{"formula": "transition state in the aqueous cleavage of the Ge-H bond of GeH2(GeH3)-H (a cluster model of germanium) by HF2⁻ with NH4⁺", "case": "3 further explicit waters, etchant at 1 mol/L, its parts already together, direct path with no adduct; at this point: Ge-F forms, Ge-H breaks and H transfer", "xc": "ωB97M-V/SMD//B3LYP-D4", "Wiberg bond order (WBO) of the germanium–hydrogen bond to the leaving group": 0.42, "IAO partial charge of the central Ge [e]": 0.54, "leaving H atom charge (IAO) [e]": -0.23, "WBI of the forming Ge–F bond": 0.31}
{"formula": "transition state in the aqueous cleavage of the Ge-H bond of GeH3-H by acid hydrolysis with H3O⁺", "case": "3 further explicit waters, etchant at 1 mol/L, direct path with no adduct; at this point: Ge-O forms, Ge-H breaks and 2 H transfers", "xc": "ωB97M-V/SMD//B3LYP-D4", "Wiberg bond order (WBO) of the germanium–hydrogen bond to the leaving group": 0.40, "IAO partial charge of the central Ge [e]": 0.64, "leaving H atom charge (IAO) [e]": -0.15, "WBI of the forming Ge–O bond": 0.26}
{"formula": "transition state in the aqueous oxidation of the Ge-H bond of GeH3-H by peracetic acid with HF", "case": "3 further explicit waters, etchant at 1 mol/L, its parts already together, one-step oxidation; at this point: Ge-O forms, H-O forms, Ge-H breaks, O-O breaks and H transfer", "xc": "ωB97M-V/SMD//B3LYP-D4", "remark": "probably too high, as this functional overestimates saddles with a long O-O bond", "Wiberg bond order (WBO) of the germanium–hydrogen bond to the leaving group": 0.65, "IAO partial charge of the central Ge [e]": 0.48, "leaving H atom charge (IAO) [e]": 0.01, "WBI of the forming Ge–O bond": 0.12}